Within r²SCAN on HSE06 geometries, Ge_Si-Se_Si in diamond cubic silicon (#227) (charge +1, spin 1/2, about C3v symmetry, nucleus: Si with 4 Si at 2.35 to 2.36 Å, 9.96 Å from the atom with the most spin, mean of 3 alike) (remark: probably depends on the cell's size; the isotropic part lacks core polarization) is found to have an A_iso(²⁹Si) of -12.8 MHz and an A_dip(²⁹Si) (A∥ = A_iso + 2A_dip) of -0.41 MHz. Within HSE06 ΔSCF on r²SCAN+rVV10 geometries, a surface Al atom (bonded to 3 N, and to Cl of the adsorbate; 1.7 Å below the adsorbate-free surface's top heavy atom; one of 2 alike) beside intact adsorbed ZrCl4 on AlN(0001) with 3/4 ML of F (1 ML = one per top-layer Al atom) (coverage 1.00 per nm²) (remark: its lab check passed, but had no case like this; the slab has an unscreened polarization field; the slab's own field lowers the top's lines by roughly 0.55 eV against the substrate's; its calibration, in a metal, may not carry over; a bond of the surface opens) is found to have an Al 2p3/2 core-level binding energy (CLBE, from the surface's pre-adsorption vacuum level, aligned to one measured peak) of 80.37 eV. Within TASK on r²SCAN+rVV10 geometries, 2H-MoSe₂ (P63/mmc) substitutionally doped with antimony to 6.7×10²⁰ cm⁻³ (2.08% of the selenium sites) (bulk layered crystal, periodic array of neutral dopants, at the undoped r2SCAN+rVV10 lattice, no spin-orbit coupling) (remark: not checked against measurements; the sampled k-points may miss some valleys) is found to have a hole Fermi energy (Ev − EF) with the acceptors replaced by host atoms and their holes compensated by jellium of 0.304 eV. Mg_Ga-Mg_Ga in monoclinic gallium oxide (charge +1, spin 3/2, on the Ga site with 6 O at a mean 2.00 Å and the Ga site with 6 O at a mean 2.00 Å, about C1 symmetry, nucleus: Mg with 6 O at 2.01 to 2.15 Å, part of the defect, 3.58 Å from the atom with the most spin) was studied in DD-PBE0 on HSE06 geometries, where its magnesium-25 quadrupole coupling constant eQV_zz/h equals -4.75 MHz and its local spin population from Voronoi analysis equals -0.003 electrons. Ga_Zn-V_Zn in wurtzite zinc oxide (#186) (net spin 2 μB at charge +1 and 1 μB at charge 0) was studied in HISS + one-dimensional multiphonon theory with HSE06 coupling (remark: from an extrapolated curve; other routes probably dominate; such values missed their lab check badly, and real capture can be far faster), where its direct multiphonon electron capture cross-section at 300 K, charge state +1 equals 3.4e-20 cm². Within harmonic transition-state theory on RPBE//rev-vdW-DF2, the reaction Mo(CO)6* → Mo(CO)5* + CO* on Si-terminated tetragonal MoSi2(112) precovered with 6.1 Cl per nm² (1.65 nm² cell) (remark: the surface itself rearranges; the search may have missed a lower arrangement of the layer; may include a further rebuilding of the surface; may be too fast, as any rise to the separated fragments isn't counted) is found to have a log₁₀ of the reaction probability per gas-surface collision at 300 °C, without blocking by the layer of -21.1. A Si dangling bond (backed by three Si, a centre of the Pb family) near the interface of SiO2 on Si0.75Ge0.25(110) strained to Si (0.7 Å into the Si0.75Ge0.25 from interface 2, total charge 0, reaction: Si• + HF → Si-F + H) was studied in HISS (remark: one path at one site in one model; the released atom ends up bonded, not free; not checked against measurements), where its Ea (forward) equals 1.16 eV, its reverse barrier equals 1.28 eV and its EFS − EIS equals -0.12 eV. Within rev-vdW-DF2, Ru(tmm)(CO)3 adsorbed on Ru(10-15) precovered with 8.9 NH per nm² (1.69 nm² cell, tmm: trimethylenemethane) (remark: this method missed its lab check on clean surfaces; it may split as it lands) is found to have a coverage-induced change in adsorption energy from the clean surface (positive if weaker) of 2.80 eV. Within PBEsol on HSE06 geometries, S_O in ordered Hf₀.₅Zr₀.₅O₂ (#7) (polar orthorhombic phase, Hf and Zr in alternate (001) planes, charge +1, spin 1/2, on the O site with 2 Hf and 1 Zr at a mean 2.11 Å, about C1 symmetry) (remark: this charge is never the stable one) is found to have a total spin-up minus spin-down population of the Hf atoms of 0.01 electrons, a total spin-up minus spin-down population of the O atoms of 0.45 electrons, a total spin-up minus spin-down population of the S atoms of 0.55 electrons and a total spin-up minus spin-down population of the Zr atoms of 0.00 electrons. TDMAHf on a bare niobium (110) surface (coverage 0.81 per nm², intact) was studied in r²SCAN+rVV10 (remark: this method missed its lab check), where its adsorption energy, defined as E(adsorbate/surface) − E(surface) − E(free adsorbate) equals -3.18 eV. Within r²SCAN+rVV10, the (112̄0) 180° domain wall in wurtzite Al₀.₅₈₃Lu₀.₄₁₇N (the armchair inversion boundary, one random arrangement of 240 sites) is found to have an a (single domain) of 3.373 Å and a c (single domain) of 5.107 Å. Within DFT (r2SCAN), a single layer of SnS-type SnGeSSe with Ge and Se in the upper sublayer and Sn and S in the lower sublayer (relaxed from a polar start) (remark: not checked against measurements) is found to have a VBM relative to the vacuum level above of -5.256 eV and a CB edge position vs. top vacuum level of -3.550 eV.